{"compound": "CuPt-ordered InGaP2", "system": "(11-20) slab, film 4.1 angstroms in thickness", "method": "PBE0@PBE", "computed smallest direct gap [eV]": 3.445, "lab value": "bulk InGaP2 (CuPt-ordered, R3m): band gap = 1.8 eV (298 K, approximate, spontaneously ordered sample)"}
{"compound": "CaBiS2F", "space_group": "P4/nmm", "method": "GLLB-SC", "computed smallest direct gap [eV]": 1.522}
{"compound": "GaAl2AsSb2", "space_group": "P3m1", "system": "(11-20) slab, film 8.6 angstroms in thickness", "method": "HSE06@PBE", "computed smallest direct gap [eV]": 1.742}
{"compound": "AgRhO2", "space_group": "P63/mmc", "system": "(10-10) slab, film 5.3 angstroms in thickness", "method": "PW91", "computed smallest direct gap [eV]": 0.332}
{"compound": "WS3", "space_group": "P4/ncc", "method": "GLLB-SC", "computed smallest direct gap [eV]": 1.536}
{"compound": "ZrSiC2", "space_group": "P63mc", "system": "(11-20) slab, film 8.2 angstroms in thickness", "method": "PBE0@PBE", "computed smallest direct gap [eV]": 2.429}
{"compound": "Ge3N4", "system": "(0001)-cut slab, ca. 8 Å thick, outermost nitrogen exchanged for arsenic", "method": "HSE06@PBE", "computed smallest direct gap [eV]": 2.048}
{"compound": "In2GaAlN4", "space_group": "P3m1", "system": "(11-20) surface, 6.7 Å film", "method": "HSE06@PBE", "computed smallest direct gap [eV]": 1.775}
{"compound": "alpha-MgCl2", "system": "two-dimensional structure, 2 monolayers", "method": "HSE06@PBE", "computed smallest direct gap [eV]": 7.312, "lab value": "bulk MgCl2 (R-3m): band gap = 9.2 eV"}
{"compound": "SnS2", "space_group": "Fd-3m", "method": "HSE06@PBE", "computed smallest direct gap [eV]": 2.104, "lab value": "SnS2 (CdI2 type, P-3m1): smallest direct gap = 2.88 eV (single crystal, forbidden direct transitions, optical absorption)"}
{"compound": "Bi2InSbTe6", "space_group": "Pm", "method": "r2SCAN+D3(BJ)", "computed smallest direct gap [eV]": 0.698}
{"compound": "Si2GeSn", "space_group": "P3m1", "system": "(11-20) slab, slab thickness 6.1 Å, H-passivated", "method": "LDA", "computed smallest direct gap [eV]": 2.374}